Calculated properties

Compound & Case & Method & Remark & Result \\
\hline
ZnO(0001) (wurtzite, hydroxylated, 5.6 bridging OH/nm²) & C atom (bonded to O and 2 C) of intact adsorbed hexafluoroacetylacetone (enol), coverage = 0.92/nm2 & r2SCAN ΔSCF on r2SCAN+rVV10 geometries & not checked against measurements; the slab has an unscreened polarization field; a bond of the surface opens & C 1s BE shift from the C site in an isolated Hhfac molecule coordinated to O and 2 C (adjacent non-hydrogen atoms at 1.23, 1.43 and 1.54 Å) -4.71 eV; initial-state part of the C 1s shift (relative to C bonded to O and 2 C in gaseous Hhfac, 1.23, 1.43 and 1.54 Å from its heavy neighbours) -3.24 eV; final-state (screening) part of the C 1s shift (relative to C bonded to O and 2 C in gaseous Hhfac, 1.23, 1.43 and 1.54 Å from its heavy neighbours) -1.47 eV \\
ionization equilibrium [Au(C2H7NO)(H2O)]⁺ ⇌ H⁺ + [Au(C2H7NO)(OH)] in aqueous media & ligand, in any protonation state: ethanolamine & DLPNO-CCSD(T)/CBS//B3LYP-D4 plus ωB97M-V/SMD solvation with no outer waters and a literature proton hydration energy & the same calculation in ωB97M-V/SMD missed its lab check; the method's mean absolute error on like measurements is 4.4 log units & acidity constant pK_a at 25 °C 4.4 \\